Crystal, System, Method, Remark, Result
non-crystalline In-Ga oxide of metal composition In:Ga = 1:2, "O atom (neighbours Ga at 1.84 Å (which has 4 O), Ga at 1.88 Å (5 O), In at 2.23 Å (6 O)), defect-free cell from quench 4, reconstructed into a lower-energy geometry, 1 eV spectral smearing, energy scale anchored to the experimental peak of ZnO", r2SCAN with half a core hole, such values missed their lab check; a learned potential made the glass, O K-edge absorption onset at a cross section of 0.25 Mb 531.95 eV; absorption-weighted mean photon energy ⟨E⟩ at the O K edge from 528 to 548 eV 538.90 eV; 1st peak energy in O K-XANES (of 4 peaks) 534.1 eV; energy of the 2nd of 4 maxima in the oxygen K-edge X-ray absorption spectrum 536.9 eV; energy of the 3rd of 4 peaks in the O K-edge XAS spectrum 538.8 eV; O K-edge XAS peak position (4th of 4 peaks) 543.6 eV
a-InGaZnO4 cooled at a rate of 270 × 10¹² K/s, "O atom (neighbours Ga at 1.85 Å (which has 4 O), Ga at 1.85 Å (4 O), In at 2.26 Å (5 O); 2.37 Å from the defect) at an O vacancy (charge +2; the missing O was bonded to 2 Ga and 1 Zn; nearest metals Ga at 2.1 Å, Ga at 2.7 Å, Zn at 2.7 Å, Ga at 3.4 Å and Zn at 3.9 Å), spectrum broadened by 1 eV, photon energies calibrated using the experimental ZnO peak", LAK with a full core hole on r2SCAN geometries, such values missed their lab check; a learned potential made the glass, O K-edge absorption onset at a cross section of 0.25 Mb 532.27 eV; absorption-weighted mean photon energy ⟨E⟩ at the O K edge from 528 to 548 eV 538.48 eV; 1st peak energy in O K-XANES (of 2 peaks) 534.0 eV; energy of the 2nd of 2 maxima in the oxygen K-edge X-ray absorption spectrum 539.1 eV